According to r²SCAN, Pd at the Σ7 (0001) twist grain boundary in hcp Ru (Ru substitutional site, 1.1 Å off the boundary plane, 1 solute/1.33 nm²) (remark: this method missed its lab check) has a segregation energy ΔE_seg from a bulk Ru substitutional site (negative if bound) of -0.34 eV.